Calculations on Fr2NaGaCl3F3 (Fmm2) with optB88-vdW yield an average volume per atom of 24 Å³ per atom.